First-principles data

RPBE//rev-vdW-DF2 run on the reaction Cu(acac)2* + H* → Cu(acac)* + Hacac* on Al-terminated θ-CuAl2(001), Hacac: acetylacetone (enol), acac: acetylacetonate (remark: this method puts whole depositions too far uphill; a bond is so stretched that an adsorbate may be little more than its pieces; the surface itself rearranges) finished: ΔE_rxn (species adsorbed separately) = -0.76 eV
r²SCAN+rVV10//rev-vdW-DF2 run on surface reaction CH3C(CH)CH3_ads → CH3C(C)CH3_ads + H_ads on single-crystal Ru(0001) (remark: not checked against measurements) finished: ΔE_rxn (species adsorbed separately) = -0.55 eV
ωB97M-V//r²SCAN+rVV10 run on methylated amorphous SiO2 (a model of SiOCH), with 2.8 Si-CH3 and 1.4 OH per nm², carrying the product of O-H* + Ru(EtCp)(dmpd) → O-Ru(EtCp)* + Hdmpd, reaction Ru(EtCp)* + H2 → RuH* + EtCpH, 1.45 nm² cell (remark: not checked against measurements; one patch of a glass that a learned potential made; the precursor's own reaction is doubtful; the slab may have a lower form) finished: reaction energy from the separated reactants to the separated products, with the surface annealed = 2.87 eV
HSE06-D3(BJ)//r²SCAN+rVV10 run on amorphous HfO2 with 6.7 OH per nm², reaction O-H* + MoCl5 → O-MoCl4* + HCl at a full inhibitor layer of butylphosphonic acid (bound by BuPO3H2 + OH* → PC4H10O3* + H2O; 3.3 per nm²), 1.19 nm² cell (remark: not checked against measurements; one patch of a glass that a learned potential made) finished: E(adsorbed products) − E(separated reactants) = -0.64 eV
optB88-vdW//r²SCAN+rVV10 run on clean Cu(111), reaction Hf(NEtMe)4 → C12H31HfN4* + H* (by C-H scission; Hf(NEtMe)4 = tetrakis(ethylmethylamido)hafnium) at a full inhibitor layer of acetic acid (bound by AcOH → C2H3O2* + ½ H2; 6.7 per nm²), 1.48 nm² supercell (remark: not checked against measurements; a product has no bond to the surface, and might desorb; the inhibitors move aside, over an unknown barrier) finished: E(adsorbed products) − E(separated reactants) = 0.92 eV
optB88-vdW//rev-vdW-DF2 run on the reaction CH2NH2* → CHNH2* + H* on Al-terminated Al3Ti(110) (remark: not checked against measurements) finished: ΔE_rxn (species adsorbed separately) = 0.73 eV
r²SCAN+rVV10//rev-vdW-DF2 run on the reaction cyclo[C(CH2CH3)CH2CH2CH2CH2CH2]* → cyclo[C(CH2CH3)CH2CH2CH2CH2CH]* + H* on Mo(321) (remark: not checked against measurements) finished: ΔE_rxn (species adsorbed separately) = -0.80 eV
optB88-vdW//rev-vdW-DF2 run on surface reaction CH2N_ads → HCN_ads + H_ads on single-crystal Ir(111) (remark: not checked against measurements) finished: ΔE_rxn (species adsorbed separately) = 0.30 eV
HSE06-D3(BJ)//r²SCAN+rVV10 run on clean AlN (10-10), reaction Ga(CH3)3(g) → Ga(CH3)2* + CH3* (dissociative adsorption; Ga(CH3)2 goes to the N atom and CH3 to the Al atom) at two bonded surface atoms (bare Al and bare N), 1.23 nm² surface cell (remark: not checked against measurements) finished: energy of reaction, from isolated reactants to product = -2.72 eV
rev-vdW-DF2//r²SCAN+rVV10 run on clean W(110), reaction MoCl5 → MoCl4* + Cl* at a full inhibitor layer of CF3COOH (bound by CF3COOH → C2OF3* + O* + ½ H2; 3.4 per nm²), 1.48 nm² supercell (remark: not checked against measurements) finished: E(adsorbed products) − E(separated reactants) = -0.64 eV
r²SCAN+rVV10//rev-vdW-DF2 run on the reaction AlH(CH3)Cl* → AlH(CH3)* + Cl* on Al/Ir-terminated IrAl(110) (remark: this method puts whole depositions too far uphill; a bond is so stretched that an adsorbate may be little more than its pieces) finished: ΔE_rxn (species adsorbed separately) = 0.16 eV
RPBE//rev-vdW-DF2 run on surface reaction CHCHC_ads → CCHC_ads + H_ads on single-crystal Co(0001) (remark: not checked against measurements) finished: ΔE_rxn (species adsorbed separately) = 0.17 eV
rev-vdW-DF2//r²SCAN+rVV10 run on Si(100)-(2×1), with one H on each dimer atom, etch step F2(g) → F (on a further Si and a further Si) + F (on a further Si), with the surface's Si-Si and Si-Si parted (the first reaction of F2 near the Si-O back bond of (*O)2(*SiH)SiH; O inserted in two of its back bonds), 1.18 nm² cell (remark: not checked against measurements) finished: ΔE_rxn from isolated reactants to product = -5.38 eV
r²SCAN+rVV10//rev-vdW-DF2 run on reaction cyclo[C(CH3)(SiI)CHCHCHCH]* → (MeCp)* + SiI* on Si-terminated ZrSi2(021) (axes c < a < b) (remark: not checked against measurements) finished: ΔE_rxn (species adsorbed separately) = -0.80 eV
r²SCAN+rVV10//rev-vdW-DF2 run on the reaction CH2* → CH* + H* on Ni/Si-terminated NiSi(010) (axes b < a < c) (remark: not checked against measurements) finished: ΔE_rxn (species adsorbed separately) = 0.13 eV
RPBE//r²SCAN+rVV10 run on Pt(111) with 0.9 O per nm² on its terrace, etch step *Pt + *O → PtO(g) (the Pt is an adatom, and takes O from the terrace), 1.07 nm² cell (remark: not checked against measurements; its electronic state is in doubt; the product is barely a minimum) finished: ΔE_rxn before desorption of the products = 0.43 eV
r²SCAN+rVV10//rev-vdW-DF2 run on reaction Co(tmeda)Cl2* → Co(CH3N(CH3)CH2CHN(CH3)CH3)Cl2* + H* on Al/Co-terminated CoAl(110), tmeda: tetramethylethylenediamine (remark: this method puts whole depositions too far uphill; the energy of spin polarization is rev-vdW-DF2's; may be off by tenths of an eV, from the treatment of spin; the slab's lower magnetic state isn't used) finished: ΔE_rxn (species adsorbed separately) = -0.71 eV
optB88-vdW//rev-vdW-DF2 run on dissociation of Mo(NH)(OH)Cl* into Mo(NH)Cl* and OH* on Mo/N-terminated β-Mo2N(001) (remark: this method puts whole depositions too far uphill) finished: ΔE_rxn (species adsorbed separately) = 0.21 eV
r²SCAN+rVV10 run on bare TiN(100), reaction Ru(dmbd)(CO)3 → Ru(dmbd)(CO)2* + CO* (Ru(dmbd)(CO)3 = tricarbonyl(2,3-dimethylbutadiene)ruthenium), 1.16 nm² cell (remark: not checked against measurements) finished: energy of the adsorbed products relative to the separated reactants, with surface annealing = -1.51 eV
r²SCAN+rVV10 run on hydroxylated monoclinic ZrO2(-111) facet bearing 4.5 bridging OH groups per square nanometer, reaction [C4H9S]* + Ru(EtCp)2 → EtCp* + [C4H9S]Ru(EtCp)* (Ru(EtCp)2 = bis(ethylcyclopentadienyl)ruthenium) at a full inhibitor layer of butanethiol (bound by BuSH + OH* → C4H9S* + H2O; 3.0 per nm²), less one molecule per cell,, 1.33 nm² supercell (remark: not checked against measurements) finished: E(adsorbed products) − E(separated reactants) = 0.68 eV
RPBE//rev-vdW-DF2 run on decomposition of adsorbed CH2CCH to adsorbed CH2C and adsorbed CH on Al/Rh-terminated RhAl(110) (remark: not checked against measurements) finished: ΔE_rxn (species adsorbed separately) = 1.23 eV
rev-vdW-DF2 run on elementary step SiCl3F* → SiCl2F* + Cl* on the Ni-terminated (100) surface of δ-Ni2Si (axes b < a < c) (remark: not checked against measurements) finished: ΔE_rxn (species adsorbed separately) = -1.07 eV
r²SCAN+rVV10//rev-vdW-DF2 run on H loss from Ta(CH3O)2(NH)* to give Ta(CH3O)2N* and H* on the N-terminated (10-11) facet of epsilon-TaN (remark: this method puts whole depositions too far uphill) finished: ΔE_rxn (species adsorbed separately) = -0.75 eV
PBE0-D3(BJ) on r²SCAN+rVV10 geometries run on amorphous Si36N22C28H54 (SiCN:H, [H] = 39 at.%), reaction Si-H + HCl → Si-Cl + H2 of one molecule with one Si-H bond, at one 1.5 Å bond picked for a low product, with the attacked Si bonded to 1 H, 1 N and 2 C, and the leaving H to 1 Si (remark: the same calculation in r2SCAN+rVV10 missed its lab check on reaction energies; the glass is a bond-switching model) finished: reaction energy (relative to the gas-phase molecule and pristine glass, by-product in the gas phase, negative if exothermic) = -1.19 eV
r²SCAN+rVV10//rev-vdW-DF2 run on SiClOC(CH3)(CHC(CH3)(O))* → SiOC(CH3)(CHC(CH3)(O))* + Cl* on the Si-terminated IrSi(011) surface (b < a < c) (remark: not checked against measurements) finished: ΔE_rxn (species adsorbed separately) = 0.43 eV
RPBE//rev-vdW-DF2 run on Si2H6(a) + Cl(a) → SiH3SiH2(a) + HCl(a) on tetragonal WSi2(112) (Si-terminated) (remark: not checked against measurements) finished: ΔE_rxn (species adsorbed separately) = 0.57 eV
optB88-vdW//rev-vdW-DF2 run on dissociation of adsorbed SiBrCl3 into SiCl3* and Br* on Si-terminated Mo3Si(110) (remark: not checked against measurements; an adsorbed state has a lower form, perhaps behind a barrier) finished: ΔE_rxn (species adsorbed separately) = -1.32 eV
RPBE//rev-vdW-DF2 run on dissociation of adsorbed Si2Cl6 into 2 adsorbed SiCl3 on the Si-terminated Mo5Si3(110) surface (remark: not checked against measurements) finished: ΔE_rxn (species adsorbed separately) = -0.77 eV
rev-vdW-DF2 run on reaction Ta(Cp)* + H* → Ta* + CpH* on Al-terminated Al3Ta(110) (remark: this method puts whole depositions too far uphill) finished: ΔE_rxn (species adsorbed separately) = 2.21 eV
optB88-vdW//rev-vdW-DF2 run on reaction cyclo[CCCHCHCHCH]* → CCHCHCHCHC* on Si-terminated C54-TiSi2(111) (remark: not checked against measurements) finished: ΔE_rxn (species adsorbed separately) = 0.99 eV
r²SCAN+rVV10//rev-vdW-DF2 run on surface reaction AlF2* → AlF* + F* on the Al-terminated γ-TiAl(110) surface (remark: this method puts whole depositions too far uphill; the slab's lower magnetic state isn't used) finished: ΔE_rxn (species adsorbed separately) = 0.50 eV
RPBE//rev-vdW-DF2 run on reaction Ru(chd)(CO)* → Ru(chd)* + CO* on Al-terminated RuAl(100), chd: 1,3-cyclohexadiene (remark: this method puts whole depositions too far uphill) finished: ΔE_rxn (species adsorbed separately) = 0.94 eV